DFT results

crystal & case & functional & remark & dissociation energy at 0 K [eV] \\
\hline
H-atom loss from the weakly bound gas-phase complex SeH(NH$_2$)⁻ to give Se(NH$_2$)⁻ & - & ωB97M-V//ωB97X-D3(BJ) & not checked against measurements & 1.59 \\
loss of H⁺ from gas-phase SnH$_2$(CO)⁺ leaving neutral SnH(CO) & - & ωB97M-V//ωB97X-D3(BJ) & not checked against measurements & 7.89 \\
gas-phase dissociation GaF3(SMe2)⁻ (in loosely held pieces) → GaF3⁻ + Me2S & - & ωB97M-V//ωB97X-D3(BJ) & not checked against measurements & 0.59 \\
gas-phase dissociation C2H2⁺ → CH⁺ + CH & parent molecule: acetylene & ωB97M-V//ωB97X-D3(BJ) & not checked against measurements & 9.32 \\
gas-phase dissociation Co(allyl)(CO)2⁺ → Co(allyl)(CO) + CO⁺ & - & ωB97M-V//ωB97X-D3(BJ) & not checked against measurements; the double hybrid and the other functionals disagree & 8.97 \\
the gas-phase dissociation TiMeF3⁻ → TiMeF2 + F⁻ & - & ωB97M-V//ωB97X-D3(BJ) & not checked against measurements & 3.95 \\
anion dissociation (RhOI⁻ → RhI + O⁻, gas phase) & - & ωB97M-V//ωB97X-D3(BJ) & not checked against measurements; unsure, as CCSD(T) disagrees & 5.03 \\
the gas-phase dissociation BCl2(OEt)⁻ → BCl2⁻ + OEt & - & ωB97M-V//ωB97X-D3(BJ) & not checked against measurements; a structure keeps a stray imaginary mode; the ion is at best metastable; a dipole-bound anion wouldn't show in this basis & 4.02 \\